Within HISS, a (110) slab of Cs2Ni3S4 (cesium nickel sulfide) (Fmmm) (thickness t = 10.1 Å) is found to have an electron affinity of 3.02 eV.